Calculated properties

- amorphous In-Ga-Zn-O (In:Ga:Zn = 1:3:6), Ga atom (bonded to 4 O; 3.02 Å from the defect) at an O vacancy (charge +2; the missing O was bonded to 1 In and 3 Zn; nearest metals Zn at 2.2 Å, In at 2.4 Å, Zn at 2.8 Å, Ga at 3.0 Å and Zn at 3.0 Å): DFT-r2SCAN (remark: such values missed their lab check; a learned potential made the glass; the sign means little, as η is near 1) NQCC C_Q for Ga-71 -9.1 MHz, electric field gradient asymmetry parameter 0.92